Calculated properties

- MgHg2Te3 (space group Cc): Boltzmann equation in r²SCAN ratio of κL in the most conductive direction to that in the least conductive at 300 K (Boltzmann transport, r²SCAN) 1.35, κ_lat along the lowest-conductivity axis (T = 300 K, BTE, r²SCAN) 0.46 W/(m K), average frequency-normalised phonon broadening at 300 K at the r2SCAN level 6.9 %, κl,avg (300 K, phonon BTE, r2SCAN) 0.55 W/(m K)
- sulvanite-type Cu3TaTe4: Boltzmann equation in r²SCAN+rVV10 ratio of κL in the most conductive direction to that in the least conductive at 300 K (Boltzmann transport, r²SCAN) 1.00, κ_lat along the lowest-conductivity axis (T = 300 K, BTE, r²SCAN) 5.00 W/(m K), mean relative phonon linewidth at 300 K (dispersion-corrected r2SCAN) 1.0 %, κl,avg (300 K, phonon BTE, r2SCAN) 5.00 W/(m K)
- InGeTe (space group R-3m): Boltzmann equation in r²SCAN+rVV10 (remark: without scattering by electrons) ratio of κL in the most conductive direction to that in the least conductive at 300 K (Boltzmann transport, r²SCAN) 7.87, κ_lat along the lowest-conductivity axis (T = 300 K, BTE, r²SCAN) 1.70 W/(m K), average lattice thermal conductivity at 300 K (r2SCAN+rVV10) 9.46 W/(m K)
- CsEr6CI12 (space group R-3): Boltzmann equation in r²SCAN (remark: without scattering by spins) ratio of κL in the most conductive direction to that in the least conductive at 300 K (Boltzmann transport, r²SCAN) 1.33, κ_lat along the lowest-conductivity axis (T = 300 K, BTE, r²SCAN) 0.32 W/(m K), κl,avg (300 K, phonon BTE, r2SCAN) 0.35 W/(m K)